| Compound | Space group | Case | Functional | Remark | Average Fermi velocity [×10⁵ m/s] |
|---|---|---|---|---|---|
| Pt2MoSi3 | Pmc21 | r²SCAN meta-GGA geometry, axes labelled b, c, a from longest to shortest | GGA-PBEsol | - | 6.16 |
| Heusler ZnNi2Ge | - | r2SCAN lattice parameters and atomic positions | r2SCAN meta-GGA | - | 7.09 |
| AlLa3 | Pm-3m | r2SCAN lattice parameters and atomic positions | r2SCAN meta-GGA | the lattice has imaginary phonons at 295 K in one or more functionals | 4.00 |
| Rh3Te4 | C2/m | relaxed using the r2SCAN functional, b the shortest axis and a the longest | r2SCAN meta-GGA | - | 5.48 |
| IrLu3 | Pnma | relaxed using the r2SCAN functional, c the shortest axis and b the longest | LAK | - | 3.06 |
| CaAg2Ge2 | I4/mmm | r2SCAN structure | r2SCAN meta-GGA | - | 9.34 |
| CdAgSb | F-43m | r2SCAN lattice parameters and atomic positions | GGA-PBEsol | without dispersion, so weakly bound layers or chains may lie too far apart | 9.35 |
| L12 Pd3La | - | r2SCAN lattice parameters and atomic positions | r2SCAN meta-GGA | - | 8.22 |
| InAuY | P-62m | r2SCAN lattice parameters and atomic positions | HSE06 hybrid DFT | - | 6.91 |
| Sr3Li4Sb4 | Immm | relaxed using the r2SCAN functional, a the shortest axis and c the longest | r2SCAN meta-GGA | without dispersion, so weakly bound layers or chains may lie too far apart; its Fermi surface is small, so slight doping could change this greatly | 3.67 |
| YPt2Si2 | I4/mmm | r2SCAN structure | HSE06 hybrid DFT | - | 7.00 |
| In2IrLi | Fm-3m | r2SCAN lattice parameters and atomic positions | GGA-PBEsol | - | 9.36 |
| Lu3Pd2Ga9 | Immm | r2SCAN structure, axes a < b < c | r2SCAN meta-GGA | - | 6.45 |
| VYB4 | Pbam | relaxed using the r2SCAN functional, c the shortest axis and b the longest | LAK | - | 3.07 |
| tetragonal HfH2 | - | r2SCAN lattice parameters and atomic positions | r2SCAN with spin–orbit coupling | - | 5.70 |
| HfCo3B2 | P6/mmm | r2SCAN structure | r2SCAN with spin–orbit coupling | the lattice has imaginary phonons at 295 K in one or more functionals | 5.03 |
| Mg3Ru2 | P4132 | r2SCAN structure | GGA-PBEsol | - | 2.76 |
| Mg3In | R-3m | r2SCAN structure | r2SCAN with spin–orbit coupling | - | 9.43 |
| CuBaAs | P63/mmc | r2SCAN lattice parameters and atomic positions | r2SCAN with spin–orbit coupling | without dispersion, so weakly bound layers or chains may lie too far apart; its Fermi surface is small, so slight doping could change this greatly; it has a gap, or nearly one, in some functional, so may be no metal | 3.39 |
| fluorite-type ScH2 | Fm-3m | r2SCAN lattice parameters and atomic positions | LAK | - | 6.30 |
| Lu5Ge3C | P63/mcm | r2SCAN lattice parameters and atomic positions | r2SCAN with spin–orbit coupling | - | 2.71 |
| PbZnBa | P63/mmc | r2SCAN lattice parameters and atomic positions | GGA-PBEsol | - | 4.11 |
| Al3Pt2 | P-3m1 | r2SCAN lattice parameters and atomic positions | r2SCAN with spin–orbit coupling | - | 10.2 |
| Tl2Pd3Se2 | R-3m | r2SCAN lattice parameters and atomic positions | r2SCAN meta-GGA | - | 4.21 |
| Laves phase CsBi2 | Fd-3m | r2SCAN structure | HSE06 hybrid DFT | without dispersion, so weakly bound layers or chains may lie too far apart | 12.0 |
| Sn3Pd | Cmce | relaxed using the r2SCAN functional, b the shortest axis and a the longest | GGA-PBEsol | - | 7.07 |
| Lu3BC3 | Cmcm | relaxed using the r2SCAN functional, a the shortest axis and c the longest | HSE06 hybrid DFT | - | 4.73 |
| RhSn2 | I4/mcm | r2SCAN structure | r2SCAN meta-GGA | - | 7.89 |
| Y5Ge4 | Cmce | relaxed using the r2SCAN functional, b the shortest axis and a the longest | r2SCAN with spin–orbit coupling | - | 3.53 |
| SnNi4Lu | F-43m | r2SCAN lattice parameters and atomic positions | HSE06 hybrid DFT | - | 4.57 |
| Heusler LiPd2Ge | Fm-3m | r2SCAN structure | GGA-PBEsol | the lattice has imaginary phonons at 295 K in one or more functionals | 7.76 |
| MgY2Ge2 | P4/mbm | r2SCAN lattice parameters and atomic positions | HSE06 hybrid DFT | - | 5.93 |